Simulation summary

- Hf$_{3}$S$_{2}$Se$_{2}$Te$_{2}$, sheet, +1% equibiaxial in-plane strain: DFT-r2SCAN EA 4.8 eV
- molybdenum dioxydibromide (MoO$_{2}$Br$_{2}$), sheet, +1% equibiaxial in-plane strain: rSCAN EA 5.7 eV
- SnSeS, sheet: DFT-PBEsol (remark: doubtful) EA 5.4 eV
- BiSbS$_{3}$, sheet: PBE+D3 EA 5.3 eV
- ZrSSe, sheet: DFT-HSE06 EA 5.0 eV
- BiSbTe$_{3}$, sheet, uniaxial strain ε$_{yy}$ = +0.75%, y in-plane and ⊥ shortest lattice vector: TPSS EA 4.3 eV
- Sn$_{2}$HfSe$_{6}$, sheet: DFT-HSE06 EA 5.5 eV
- cadmium difluoride (CdF$_{2}$), sheet: DFT (LDA) EA 5.1 eV